r²SCAN+rVV10 run on SrTiO₃ in non-crystalline form, reaction Ti-O + H2 → Ti-H + H-O of one molecule with one Ti-O bond, at one 1.8 Å bond picked as typical, with the attacked Ti bonded to 4 O, and the leaving O to 1 Ti and 4 Sr at angles of 83°, 86°, 106° and 120° to the bond (remark: a learned potential made the glass) finished: ΔE_ZPE (free gas + empty glass → pre-reactive complex) = 0.11 eV
r²SCAN+rVV10 run on BPSG (Si₂₈B₆P₄O₇₅ model, Si:B:P = 14:3:2), reaction Si-O + HCl → Si-Cl + H-O of one molecule with one Si-O bond, at one 1.6 Å bond picked for a low product, with the attacked Si bonded to 4 O, and the leaving O to 1 B and 1 Si at an angle of 140° to the bond (remark: the glass is a bond-switching model) finished: ΔE_ZPE (free gas + empty glass → pre-reactive complex) = 0.06 eV, ΔZPE of reaction (vs. free molecule + bare glass) = 0.16 eV
r²SCAN+rVV10 run on Ta₂O₅ in non-crystalline form, reaction Ta-O + H2S → Ta-SH + H-O of one molecule with one Ta-O bond, at one 1.9 Å bond picked as typical, with the attacked Ta bonded to 6 O, and the leaving O to 2 Ta at an angle of 141° to the bond (remark: a learned potential made the glass; other bonds change too) finished: ΔE_ZPE (free gas + empty glass → pre-reactive complex) = 0.15 eV
r²SCAN+rVV10 run on hydrogenated amorphous silicon carbide (a-SiC:H, 42 at.% H, Si₄₀C₄₄H₆₀ cell), reaction Si-H + H2S → Si-SH + H2 of one molecule with one Si-H bond, at one 1.51 Å bond picked as typical, with the attacked Si bonded to 1 H and 3 C, and the leaving H to 1 Si (remark: the glass is a bond-switching model) finished: ΔE_ZPE (free gas + empty glass → pre-reactive complex) = 0.09 eV, ZPE correction to the TS energy (relative to the gas-phase molecule and the empty glass) = 0.00 eV, reaction zero-point correction ΔZPE (vs. free gas and empty glass, by-product outgassed) = -0.09 eV
r²SCAN+rVV10 run on SiOₓ (amorphous, x = 1.75, cell formula Si₄₀O₇₀), reaction Si-Si + H2 → Si-H + H-Si of one molecule with one Si-Si bond, at one 2.33 Å bond picked for a low transition state and as typical, with the attacked Si bonded to 3 O and 1 Si, and the leaving Si to 2 O and 2 Si at angles of 103°, 113° and 114° to the bond (remark: the glass is a bond-switching model) finished: ΔE_ZPE (free gas + empty glass → pre-reactive complex) = 0.04 eV, ΔZPE of reaction (vs. free molecule + bare glass) = 0.23 eV
r²SCAN+rVV10 run on Hf₂Si₂O₅N₂ in non-crystalline form, reaction Si-N + H2 → Si-H + H-N of one molecule with one Si-N bond, at one 1.68 Å bond picked as typical, with the attacked Si bonded to 2 O and 2 N, and the leaving N to 2 Si and 1 Hf at angles of 126° and 134° to the bond (remark: a learned potential made the glass) finished: ΔE_ZPE (free gas + empty glass → pre-reactive complex) = 0.16 eV
r²SCAN+rVV10 run on amorphous Al2SiO5, reaction Al-O + HCl → Al-Cl + H-O of one molecule with one Al-O bond, at one 1.75 Å bond picked as typical, with the attacked Al bonded to 4 O, and the leaving O to 1 Si and 2 Al at angles of 116° and 150° to the bond (remark: a learned potential made the glass) finished: ΔE_ZPE (free gas + empty glass → pre-reactive complex) = 0.12 eV
r²SCAN+rVV10 run on GeO₂ in non-crystalline form, reaction Ge-O + HCl → Ge-Cl + H-O of one molecule with one Ge-O bond, at one 1.74 Å bond picked for a low product, with the attacked Ge bonded to 4 O, and the leaving O to 2 Ge at an angle of 136° to the bond (remark: a learned potential made the glass) finished: ΔE_ZPE (free gas + empty glass → pre-reactive complex) = 0.05 eV
r²SCAN+rVV10 run on ZnSnO₃ in non-crystalline form, reaction Zn-O + NH3 → Zn-NH2 + H-O of one molecule with one Zn-O bond, at one 1.91 Å bond picked as typical, with the attacked Zn bonded to 4 O, and the leaving O to 2 Zn and 1 Sn at angles of 103° and 117° to the bond (remark: a learned potential made the glass; other bonds change too; includes a lasting rearrangement of the glass) finished: ΔE_ZPE (free gas + empty glass → pre-reactive complex) = 0.14 eV, ZPE correction to the TS energy (relative to the gas-phase molecule and the empty glass) = 0.01 eV, ΔZPE of reaction (vs. free molecule + bare glass) = 0.16 eV
r²SCAN+rVV10 run on Si₂N₂O in non-crystalline form, reaction Si-O + CH3OH → Si-OCH3 + H-O of one molecule with one Si-O bond, at one 1.63 Å bond picked for a low transition state, with the attacked Si bonded to 3 O and 1 N, and the leaving O to 2 Si at an angle of 122° to the bond (remark: a learned potential made the glass) finished: ΔE_ZPE (free gas + empty glass → pre-reactive complex) = 0.13 eV
r²SCAN+rVV10 run on a-Si:H with 10 at.% H (H₁₂Si₁₀₈ model), reaction Si-Si + H2S → Si-SH + H-Si of one molecule with one Si-Si bond, at one 2.29 Å bond picked as typical, with the attacked Si bonded to 1 H and 3 Si, and the leaving Si to 4 Si at angles of 103°, 113° and 123° to the bond (remark: a learned potential made the glass; some cells of the glass have a lower form) finished: ΔE_ZPE (free gas + empty glass → pre-reactive complex) = 0.07 eV
r²SCAN+rVV10 run on SnO₂ in non-crystalline form, reaction Sn-O + H2 → Sn-H + H-O of one molecule with one Sn-O bond, at one 1.93 Å bond picked for a low transition state and for a low product, with the attacked Sn bonded to 5 O, and the leaving O to 2 Sn at an angle of 128° to the bond (remark: a learned potential made the glass) finished: ΔE_ZPE (free gas + empty glass → pre-reactive complex) = 0.17 eV
r²SCAN+rVV10 run on InGaZnO₄ in non-crystalline form, reaction Ga-O + NH3 → Ga-NH2 + H-O of one molecule with one Ga-O bond, at one 1.91 Å bond picked for a low transition state, with the attacked Ga bonded to 5 O, and the leaving O to 2 Ga and 1 In at angles of 104° and 105° to the bond (remark: a learned potential made the glass; other bonds change too) finished: ΔE_ZPE (free gas + empty glass → pre-reactive complex) = 0.15 eV, ΔZPE of reaction (vs. free molecule + bare glass) = 0.11 eV
r²SCAN+rVV10 run on organosilicate glass (SiCOH) with one methyl group to each Si (modelled as Si22C22O33H66), reaction Si-O + H2S → Si-SH + H-O of one molecule with one Si-O bond, at one 1.64 Å bond picked for a low transition state, with the attacked Si bonded to 3 O and 1 C, and the leaving O to 2 Si at an angle of 127° to the bond (remark: the glass is a bond-switching model) finished: ΔE_ZPE (free gas + empty glass → pre-reactive complex) = 0.04 eV, ΔZPE of reaction (vs. free molecule + bare glass) = 0.13 eV
r²SCAN+rVV10 run on Zr₂Al₂O₇ in non-crystalline form, reaction Zr-O + NH3 → Zr-NH2 + H-O of one molecule with one Zr-O bond, at one 2.03 Å bond picked for a low transition state and for a low product, with the attacked Zr bonded to 7 O, and the leaving O to 1 Al and 2 Zr at angles of 104° and 129° to the bond (remark: a learned potential made the glass; other bonds change too) finished: ΔE_ZPE (free gas + empty glass → pre-reactive complex) = 0.18 eV
r²SCAN+rVV10 run on La₂Si₂O₇ in non-crystalline form, reaction Si-O + H2 → Si-H + H-O of one molecule with one Si-O bond, at one 1.61 Å bond picked as typical, with the attacked Si bonded to 4 O, and the leaving O to 1 Si and 2 La at angles of 100° and 143° to the bond (remark: a learned potential made the glass) finished: ΔE_ZPE (free gas + empty glass → pre-reactive complex) = 0.21 eV